Simulation summary

monoclinic Nb₂ZrMgO₈ (P2), Y_Zr, on 1 of 4 sublattice sites; optPBE-vdW (remark: doubtful: it includes the strain energy of another functional's geometry); energy of substitution 2.0 eV
tetragonal Ru₃WTa₄ (I4/mmm), Nb_Ta, on 1 of 16 sublattice sites; r2SCAN meta-GGA; energy of substitution 0.2 eV
tetragonal PdMoTi₂ (P4/mmm), Hf_Mo, on 1 of 8 sublattice sites; HSE06 hybrid DFT; energy of substitution 0.9 eV
VAu3 (Pmmn), W substituting for V, 1 in 8; TM (remark: doubtful: it includes the strain energy of another functional's geometry); energy of substitution 1.8 eV
tetragonal Pd₅YSi (P4/mmm), Ni_Pd (12-fold site), on 1 of 20 sublattice sites; HSE06 hybrid DFT; energy of substitution 1.3 eV
triclinic CrSr₂N₃ (P1̄), La_Sr (site 1 of 2), on 1 of 12 sublattice sites; optPBE-vdW (remark: doubtful: it includes the strain energy of another functional's geometry); energy of substitution -0.5 eV
MgCo6AsP3 (P-6m2), Mn substituting for Co (4-fold site), 1 in 18; DFT (PBEsol); energy of substitution 0.4 eV
Y3BiO6 (R-3), In substituting for Y, 1 in 12; r2SCAN meta-GGA; energy of substitution 5.5 eV
trigonal SnNbS₂Se₂ (P3̄m1), vanadium-on-tin substitution, on 1 of 4 sublattice sites; rVV10; energy of substitution -1.1 eV
Na2TiGeO5 (P4/nmm), Ga substituting for Ge, 1 in 4; r2SCAN meta-GGA; energy of substitution 2.0 eV
triclinic YCs₃F₆ (P1̄), Se_F (site 1 of 3), on 1 of 18 sublattice sites; HSE06 hybrid DFT; energy of substitution 5.1 eV
cubic NbBaO₃, Sb_Nb, on 1 of 8 sublattice sites; optB88-vdW (remark: doubtful); energy of substitution 5.8 eV
orthorhombic VCa₂O₃ (Immm), N_O (site 1 of 2), on 1 of 24 sublattice sites; r²SCAN+D3(BJ)-ATM; energy of substitution 3.7 eV
orthorhombic MoWTi₂Se₈ (Imm2), Sb_Se (site 3 of 4), on 1 of 16 sublattice sites; optB88-vdW (remark: doubtful: it includes the strain energy of another functional's geometry); energy of substitution 1.9 eV
cubic PdTa₃ (Pm3̄n), Zn_Pd, on 1 of 8 sublattice sites; DFT (PBEsol); energy of substitution 0.8 eV
monoclinic SnCu₂Te₃ (Cm), I_Te (next to 3 Cu and 1 Sn), on 1 of 15 sublattice sites; r2SCAN meta-GGA; energy of substitution 0.3 eV
orthorhombic MgPt₇Ge₂Bi₂ (Fmmm), Sb_Ge, on 1 of 4 sublattice sites; optB88-vdW (remark: doubtful: it includes the strain energy of another functional's geometry); energy of substitution 0.2 eV
TiAl3-type InPd₃, Pt_Pd (site 1 of 2), on 1 of 24 sublattice sites; r²SCAN+rVV10; energy of substitution 0.2 eV
trigonal Zn₇MgS₇Se (P3m1), As_S (site 6 of 7), on 1 of 21 sublattice sites; r²SCAN+D3(BJ)-ATM; energy of substitution 2.9 eV
tetragonal Zr₂Si (I4/mcm), Mg_Zr, on 1 of 16 sublattice sites; r2SCAN meta-GGA; energy of substitution 1.8 eV
SrZn3 (C2/m), Al substituting for Zn (site 3 of 3), 1 in 27; HSE06 hybrid DFT; energy of substitution -0.2 eV
tetragonal Ni₂Nb₂GeSi (P4mm), Ta_Nb (next to 4 Ge, 4 Nb, 4 Ni and 1 Si), on 1 of 8 sublattice sites; optB88-vdW; energy of substitution 0.2 eV
orthorhombic ZnCu₂SiS₄ (Pmn2₁), Ga_Si, on 1 of 4 sublattice sites; r2SCAN meta-GGA; energy of substitution 0.1 eV
triclinic PbAuNaTe₂ (P1̄), Ag_Pb, on 1 of 6 sublattice sites; TM (remark: doubtful: it includes the strain energy of another functional's geometry); energy of substitution 1.5 eV
cubic OsLaNaH₆ (F4̄3m), Ba_Na, on 1 of 8 sublattice sites; HSE06 hybrid DFT (remark: doubtful: it includes the strain energy of another functional's geometry); energy of substitution 1.2 eV
orthorhombic AlAgRuMo₅ (Pmm2), Sn_Al, on 1 of 4 sublattice sites; HSE06 hybrid DFT; energy of substitution 1.3 eV
gahnite (Al₂ZnO₄), Ni_Al, on 1 of 16 sublattice sites; DFT (PBEsol); energy of substitution 6.1 eV
thortveitite (Sc₂Si₂O₇), Bi_Si, on 1 of 8 sublattice sites; r²SCAN+D3(BJ) (remark: doubtful: it includes the strain energy of another functional's geometry); energy of substitution 8.6 eV
orthorhombic PbN₃Br (Pnma), O_N (site 3 of 3), on 1 of 24 sublattice sites; DFT-LDA (remark: doubtful: it includes the strain energy of another functional's geometry); energy of substitution 0.3 eV
trigonal Cu₂Au₇ (P3̄1m), Zn_Au (next to 6 Au and 6 Cu), on 1 of 21 sublattice sites; r2SCAN meta-GGA; energy of substitution -0.4 eV
tetragonal Al₄CoSc₂Ge₂ (I4/mmm), In_Ge, on 1 of 8 sublattice sites; DFT-LDA (remark: doubtful: it includes the strain energy of another functional's geometry); energy of substitution 1.0 eV
triclinic HfSSe (P1), P_Se (site 1 of 5), on 1 of 10 sublattice sites; r²SCAN+D3(BJ)-ATM (remark: doubtful: it includes the strain energy of another functional's geometry); energy of substitution 2.3 eV